* Al4GaInSc6N12 (P-1): DFT (PBE) harmonic mean of the directional hole effective masses 0.597 m₀
* ordered HfTi2Si0.5Ge0.5O8 (I222): RPBE (remark: doubtful) harmonic mean of the directional hole effective masses 2.169 m₀
* boron nitride (P-6m2), 2D slab, 2 layers thick: DFT-LDA harmonic mean of the directional hole effective masses 1.331 m₀
* ordered BeBr0.5Cl1.5 (Cm): rev-vdW-DF2 harmonic mean of the directional hole effective masses 3.323 m₀, BeCl2–BeBr2 mixing energy (Ibam endmembers as reference) 2.789 meV atom⁻¹
* SnHfGe4Si2O16 (C2/m): DFT (PBEsol) harmonic mean of the directional hole effective masses 1.498 m₀, SnGe2SiO8–HfGe2SiO8 mixing energy (P2/m endmembers as reference) 5.335 meV atom⁻¹
* ordered Cd0.2Zn0.8O (Cm): DFT (PBE) harmonic mean of the directional hole effective masses 0.231 m₀
* PbMg5Te2Se4 (Cm): DFT (PBEsol) (remark: doubtful) harmonic mean of the directional hole effective masses 1.588 m₀
* Al2ScYO6 (R3): DFT (PBEsol) (remark: doubtful) harmonic mean of the directional hole effective masses 1.254 m₀
* ordered Hf0.75Zr0.25S2 (P-3m1), 2D slab, thickness 1 layer: GLLB-SC harmonic mean of the directional hole effective masses 0.301 m₀
* CdMg3H5F3 (Amm2): GLLB-SC harmonic mean of the directional hole effective masses 1.206 m₀
* Ga2GeSiO7 (Cm): optB86b-vdW (remark: doubtful) harmonic mean of the directional hole effective masses 2.119 m₀
* ordered PbMo0.5W0.5O4 (I-4): DFT (PBE) harmonic mean of the directional hole effective masses 1.583 m₀, maximum zone-centre vibrational frequency of the computational cell 892.0 cm-1, PbWO4–PbMoO4 mixing energy (I41/a endmembers as reference) 0.253 meV atom⁻¹
* Mo2S3Se (Pm): rev-vdW-DF2 harmonic mean of the directional hole effective masses 0.815 m₀
* Zn3Mg3S2Se3Te (Pm): DFT (PBEsol) harmonic mean of the directional hole effective masses 0.416 m₀, Zn6S2Se3Te–Mg6S2Se3Te mixing energy (Pm endmembers as reference) 13.61 meV atom⁻¹
* ordered RbK0.5Na0.5S3 (Cm): DFT (PBEsol) harmonic mean of the directional hole effective masses 2.480 m₀, arithmetic mean of the Voigt and Reuss shear moduli 9.39 GPa, E_VRH 24.23 GPa, maximum zone-centre vibrational frequency of the computational cell 460.6 cm-1, Voigt-Reuss-Hill Poisson ratio ν_VRH 0.290, v_L (polycrystal) 3.438 km/s
* Al6As4SbP (Cm): PBE+D3(BJ) harmonic mean of the directional hole effective masses 0.239 m₀